Computed values

a Si dangling bond (backed by two O and one Si) near the interface of SiO2 on Si(001) (model 2) (0.9 Å into the amorphous SiO2 from interface 1, total charge -1, reaction: Si-H + H in a bond of the channel → bare Si + H2) was studied in HISS (remark: one path at one site in one model; the bonds that change differ from those named; an end point may not be fully relaxed; the same calculation in HSE06 missed its lab check), where its energy of the initial state relative to the neutral dangling bond alone, H2 in the gas and an electron at the conduction edge of Si equals 0.02 eV.